DFT results

1. bare Co(0001) surface, ordered monolayer of the sulfonic acid C4H10O3S (R-SO3H → RSO3* + ½ H2, R = butyl), 3.81 molecules per nm², 1 per cell: optB88-vdW on rev-vdW-DF2 geometries (remark: not checked against measurements; uncertain by about 0.2 μB) FM slab spin moment difference, coated minus uncoated 0.0 μB per molecule